Calculated properties

dissociative (e,2e) reaction of gas-phase LaCl2(NCO) leading to neutral LaCl(NCO) and the Cl⁺ ion
functional: PBE0-D3(BJ)//ωB97X-D3(BJ)
remark: not checked against measurements
thermochemical threshold energy at 0 K: 18.22 eV

gas-phase reaction AgCl(NMe3) → AgCl + NMe3
functional: PBE0-D3(BJ)
remark: not checked against measurements
bond dissociation enthalpy at 298 K: 126.9 kJ/mol
reaction entropy at 298 K and 1 bar: 152 J/(mol K)

SiHMe3 adsorbed on amorphous SiO2 with 4.1 Si-CH3 per nm², intact molecule, surface coverage 0.69 nm^-2
functional: r2SCAN+rVV10
remark: one small patch, and a learned potential made the glass
shortest nonbonded distance from adsorbate H to surface O: 2.40 Å

a-InGaZnO4 (cooling rate 270 K/ps), Zn atom (bonded to 5 O; 2.72 Å from the defect) at interstitial H (charge -1; as a hydroxyl; nearest metals Zn at 2.5 Å, In at 2.5 Å, In at 2.7 Å, Zn at 2.7 Å and Zn at 2.8 Å)
functional: HSE06 on r2SCAN geometries
remark: such values missed their lab check; a learned potential made the glass; the structure isn't a minimum in HSE06; it may ionize in a larger cell; metals trap two of the electrons, and in HSE06 such forms are almost never as stable as charge +1; includes a lasting rearrangement of the glass
quadrupole coupling C_Q of ⁶⁷Zn: -11.1 MHz

otherwise H-covered (000-1) surface of 4H-SiC, reaction C2H4(g) → C2H4* (addition to dangling bonds; one C atom bonds to the bare site) at a bare C atom, neighbouring C site occupied by H, cell area 0.98 nm²
functional: transition-state theory on HSE06-D3(BJ)//r2SCAN+rVV10
remark: r2SCAN+rVV10 missed its lab check on barriers
log10 of the rate of crossing the barrier in s⁻¹ (from the gas at 1 Torr, per free site, 1100 °C): 3.1
log10 of the rate of crossing the barrier in s⁻¹ (from the gas at 1 Torr, per free site, 1350 °C): 3.2
log10 of the rate of crossing the barrier in s⁻¹ (from the gas at 1 Torr, per free site, 1600 °C): 3.2

e + SnH3(NCO) → H + SnH2(NCO)+ + 2e (dissociative ionization, gas phase)
functional: r2SCAN-D4//ωB97X-D3(BJ)
remark: not checked against measurements
thermochemical threshold energy at 0 K: 10.88 eV

clean Mo(110) surface, ethanethiol adsorbed, A = 1.12 nm² per cell
functional: RPBE//r2SCAN+rVV10
remark: not checked against measurements
molecular adsorption energy (negative if bound): -0.87 eV

interstitial H near the interface of amorphous Al2O3 on amorphous InGa3Zn2O8, 3.0 Å into the amorphous InGa3Zn2O8 from interface 2, bonded to 1 O at charge +1, bonded to 1 Ga + 1 In at charge -1
functional: HSE06 hybrid DFT
remark: one site in one model; one charge is only metastable; its depth differs with its charge; this method missed its lab check; includes rebonding
mass-weighted displacement ΔQ between the charge states (+1/0): 16.6 amu^½ Å

Ge [Fd-3m], Zn on Ge's site at the 30° Shockley partial, Burgers vector 1/6⟨112⟩, line along ⟨110⟩, glide plane (111), core structure: glide set, with its core atoms paired along the line, one defect per 16.1 Å of line
functional: HSE06 on r2SCAN geometries
remark: the same calculation in r2SCAN missed its lab check in Si; an electronic state is unsure
binding energy to the dislocation (positive if they attract, charge -2): 0.41 eV

bare monoclinic WO3(001), ordered monolayer of the carboxylic acid C12H24O2 (R-COOH → RCOO* + H*, R = undecyl, H* on a surface anion)
functional: rev-vdW-DF2
remark: this kind of calculation missed its lab check; at one density or more, protons moved, so the layer isn't quite the equation's product
packing density with the lowest energy per molecule (out of 1.84 and 3.69): 3.69 molecules/nm²

SiHF3 on the Si-terminated PtSi(011) surface (axes b < a < c)
functional: detailed balance with unit sticking on r2SCAN+rVV10//rev-vdW-DF2
remark: the same calculation in rev-vdW-DF2 missed its lab check on binding energies
log10 of the desorption rate constant in s⁻¹ (200 °C): 12.8
log10 of the desorption rate constant in s⁻¹ (300 °C): 13.1
log10 of the desorption rate constant in s⁻¹ (400 °C): 13.2

Ga-Zn-O in the amorphous phase (Ga:Zn at. ratio 1:5), O atom (bonded to 4 Zn; 3.73 Å from the defect) at interstitial H (charge -1; as H on metal; nearest metals Zn at 1.6 Å, Zn at 2.7 Å, Zn at 2.8 Å, Zn at 3.0 Å and Zn at 3.2 Å)
functional: LAK on r2SCAN geometries
remark: such values missed their lab check; a learned potential made the glass; usually not the lowest form at this charge; includes a lasting rearrangement of the glass
quadrupole coupling C_Q of ¹⁷O: -0.84 MHz

CH3OH* decomposition to CH3O* + H* over Mo/N-terminated β-Mo2N(001)
functional: rev-vdW-DF2
remark: this method missed its lab check
activation barrier from the adsorbed reactant: 0.53 eV
energy of the transition state relative to the gas-phase reactant: -0.46 eV

Ga vacancy near the interface of Al2O3 on GaN(0001), 4.2 Å into the GaN from interface 2, the N face, (000-1), of GaN against Al2O3, at a site bonded to 4 N, Fermi level at the VBM of GaN, against α-Ga
functional: HSE06 hybrid DFT
remark: one site in one model; the defect moves or rebonds away from this site; not converged with the cell's size; an unsure charge correction; a hybrid's energy for a metal is a doubtful reference; not checked against measurements
formation energy (charge +4): 4.40 eV

an antiparallel bilayer of InSe in AbbA CbbC stacking, sites lettered from the bottom, anions in capitals
functional: r2SCAN+rVV10
interlayer spacing between the facing atomic planes: 3.097 Å
interlayer shear mode of rigid layers: 13.0 cm-1
interlayer breathing mode of rigid layers: 21.6 cm-1

vacancy-compensated Ga-doped Pca2₁ Hf0.5Zr0.5O2, Ga on 6.25% of cation sites and vacancies on 1.56% of O sites, unstressed, disorder represented by a single Hf15Zr15Ga2O63 quasirandom cell
functional: DFT (PBEsol)
remark: not checked against measurements
mean optical permittivity: 5.26